DFT results

## an isolated pair of neutral H and Cs atoms, lowest electronic state found, relative to the separate atoms
scalar-relativistic CCSD(T) results
remark: not checked against measurements
interatomic potential at 0.7 Å: 58.26 eV
interatomic potential at 0.8 Å: 37.91 eV
interatomic potential at 0.9 Å: 25.08 eV
interatomic potential at 1 Å: 16.87 eV
interatomic potential at 1.1 Å: 11.65 eV
interatomic potential at 1.2 Å: 7.981 eV